Q: What does PBE give for Na2CoSnO4 [C2/m]?
A: The a-axis length is 10.99 angstrom, the b-axis length is 3.146 angstrom and the cell parameter along the c axis is 5.541 angstrom.

Q: What does PBE+D3(BJ) give for SnSSe [Cm]?
A: The a-axis length is 13.57 angstrom, the b-axis length is 3.751 angstrom, the cell parameter along the c axis is 8.740 angstrom, the mass per unit volume is 5.293 g/cm^3, the average nearest-neighbor distance is 2.622 angstrom and the conventional unit cell angle β is 103.6 degrees.